formula, space group, case, theory, remark, substitution energy E_sub [eV]
SnGe2SeTe2, P3m1, "As substituting for Se, 1 in 4", MACE-MPA-0 (machine-learned potential), doubtful: it includes the strain energy of another functional's geometry, 0.75
c-BAs, -, "P_As center, 1 in every 27 substituted", PBEsol, -, -0.73
Ta₃Pb, "Pm3̄n, no. 223", "Zr_Ta center, 1 in every 24 substituted", r²SCAN, -, -0.22
Ta2O5, Pbam, "Nb substituting for Ta, 1 in 8", PBEsol, doubtful, 0.44
defect chalcopyrite ZnGa₂S₄, -, "Sb_Zn center, 1 in every 5 substituted", LDA, doubtful: it includes the strain energy of another functional's geometry, 3.70
CdZn₂In₂O₆, "R3m, no. 160", "Au_Zn center (site 1 of 2), 1 in every 8 substituted", PET-OMat-S (machine-learned potential), -, 4.12
SnGe₇, "Pmm2, no. 25", "As_Sn center, 1 in every 4 substituted", LDA, doubtful, 0.22
Sb₃AsSe₃, "R3m, no. 160", "S_As center, 1 in every 4 substituted", LDA, doubtful, 0.73
YSe, "I4/mmm, no. 139", "Cl_Se center, -2.4% (001) epitaxial strain, dopant fraction 1/16", PET-OMat-S (machine-learned potential), -, 0.92
Ta₂NbC₃, "C2/m, no. 12", "Ti_Nb center, 1 in every 5 substituted", rSCAN, doubtful: it includes the strain energy of another functional's geometry, -1.18
C15 NaAu₂, -, "Ag_Au center, 1 in every 16 substituted", MACE-MPA-0 (machine-learned potential), -, 0.29
rhombohedral BiFeO₃, "R3c, no. 161", "Pb_Bi center, 1 in every 6 substituted", PBEsol, -, 0.65
ZrSi₂, "Cmcm, no. 63", "Zn_Si center (next to 4 Si and 4 Zr), +1.2% (001) epitaxial strain, dopant fraction 1/20", LDA, doubtful: it includes the strain energy of another functional's geometry, 0.37
CdHgSeTe, "R3m, no. 160", "Br_Se center, 1 in every 7 substituted", PBEsol, -, -0.17
ZnGeN₂, "R3m, no. 160", "Ag_Zn center, 1 in every 7 substituted", MACE-MPA-0+D3(BJ) (machine-learned potential), -, 2.90
Al₃Sb₂As, "P3m1, no. 156", "Hg_Al center (next to 1 As and 3 Sb), 1 in every 12 substituted", PBE, -, 1.16
tetragonal Pt₃Al, "P4/mbm, no. 127", "Ni_Pt center (site 1 of 3), 1 in every 24 substituted", MACE-MPA-0 (machine-learned potential), -, 0.15
GeSiO4, C2221, "In substituting for Ge, 1 in 4", PET-OMat-S (machine-learned potential), -, 3.18
Ga₃AlN₄, "P3m1, no. 156", "S_N center (site 3 of 4), 1 in every 16 substituted", PBE+D3(BJ), doubtful: it includes the strain energy of another functional's geometry, 2.65
ZrMo₂, "I4₁/amd, no. 141", "Hf_Zr center, -0.8% (001) epitaxial strain, dopant fraction 1/8", r²SCAN, -, -0.11
MoAlB MAB phase, -, "Cl_B center, 1 in every 10 substituted", r²SCAN, -, 6.56
BaB6, Pm-3m, "Sr substituting for Ba, 1 in 4", PBE+D3(BJ), doubtful: it includes the strain energy of another functional's geometry, -0.13
BaPbSn₂O₆, "I4̄2m, no. 121", "Ta_Sn center, 1 in every 6 substituted", vdW-DF-C09, doubtful: it includes the strain energy of another functional's geometry, -4.94
SnMoS₄, "P6̄m2, no. 187", "Hf_Sn center, -2% (0001) epitaxial strain, dopant fraction 1/4", vdW-DF-cx, doubtful: it includes the strain energy of another functional's geometry, -4.20